At the rev-vdW-DF2 level, H2(ads) on Si-terminated t-WSi2(112) (F precoverage = 7.2 nm⁻²) (1.24 nm² cell) (remark: this method missed its lab check on clean surfaces; the surface itself rearranges; may include a further rebuilding of the surface) shows an adsorption energy (negative if bound) of -0.10 eV and a change in adsorption energy from the clean surface (positive if weaker) of -0.03 eV. At the rev-vdW-DF2 level, CF2 on clean IrO2(110) (coverage 0.83 per nm², intact) (remark: the same calculation in r2SCAN+rVV10 missed its lab check; the thin slab distorts; at best metastable, as a reacted form is lower in r2SCAN+rVV10) shows an adsorption energy (negative if bound) of -3.35 eV. At the r²SCAN+rVV10//rev-vdW-DF2 level, NH3 adsorbed on Mo(110) precovered with 1.1 PhMe per nm² (1.75 nm² cell) (remark: the same calculation in rev-vdW-DF2 missed its lab check on clean surfaces) shows an adsorption energy (negative if bound) of -1.01 eV. According to RPBE-D3//r²SCAN+rVV10, InMe3 adsorbed on bare 4H-SiC(11-20) (coverage 0.93 per nm², intact) (remark: the same calculation in r2SCAN+rVV10 missed its lab check; partly dissociated, with a bond stretched by over 18%; at best metastable, as a reacted form is lower in r2SCAN+rVV10) has an adsorption energy (negative if bound) of -2.48 eV. At the rev-vdW-DF2 level, atomic Cl adsorbate on Si-terminated TaSi2(10-12) with a preadsorbed Cl density of 7.9 per nm² (1.53 nm² cell) (remark: this method missed its lab check on clean surfaces; the surface itself rearranges; the layer rearranges into a lower form than its reference; the layer has a lower arrangement that the search missed; may include a further rebuilding of the surface) shows an adsorption energy (negative if bound) of -2.91 eV and a change in adsorption energy from the clean surface (positive if weaker) of 0.71 eV. According to rev-vdW-DF2, surface-bound AlI3 on aluminum-terminated Ni2Al3(10-11) (remark: this method missed its lab check; some starts fell apart, so it may be short-lived) has an adsorption energy (negative if bound) of -2.92 eV and a formation energy (against Al(s), HI(g) and H2(g)) of -5.64 eV. At the RPBE//rev-vdW-DF2 level, Co(tmeda)Cl2 adsorbed on Si-terminated CoSi2(111) precovered with 6.1 Co per nm² (1.49 nm² cell, tmeda: tetramethylethylenediamine) (remark: the same calculation in rev-vdW-DF2 missed its lab check on clean surfaces; an adsorbed state may be short-lived) shows an adsorption energy (negative if bound) of -0.46 eV. According to RPBE//rev-vdW-DF2, CO2 on CO-precovered Ru(10-15) (8.9 CO/nm²) (1.35 nm² cell) (remark: the same calculation in rev-vdW-DF2 missed its lab check on clean surfaces; the layer rearranges into a higher form than its reference, and a lower one may exist; the search may have missed a lower arrangement of the layer) has an adsorption energy (negative if bound) of 1.02 eV and a change in adsorption energy from the clean surface (positive if weaker) of 1.21 eV. According to r²SCAN+rVV10//rev-vdW-DF2, PF3 on the Al/Ru-terminated (110) surface of RuAl (remark: the same calculation in rev-vdW-DF2 missed its lab check; the slab's lower magnetic state isn't used) has an adsorption energy (negative if bound) of -2.42 eV and a formation energy (against HF(g), PH3(g) and H2(g)) of -3.82 eV. At the r²SCAN+rVV10 level, BF3 on GaN(0001) terminated by a 3:1 mix of OH and H2O on the top Ga atoms (coverage 0.95 per nm², intact) (remark: not checked against measurements; the slab has an unscreened polarization field; the surface is metastable, as it has a lower form) shows an adsorption energy (negative if bound) of -1.48 eV. At the rev-vdW-DF2 level, SiH3CH3 on C6H6-covered C54 TiSi2(111) (Si-terminated, initially 1.7 C6H6/nm²) (1.82 nm² cell) (remark: this method missed its lab check on clean surfaces; an adsorbed state may be short-lived) shows an adsorption energy (negative if bound) of -0.48 eV. At the rev-vdW-DF2//r²SCAN+rVV10 level, a methanol molecule adsorbed on the clean (100) surface of NiO (coverage 0.73 per nm², intact) (remark: not checked against measurements; no Hubbard U) shows an adsorption energy (negative if bound) of -0.73 eV.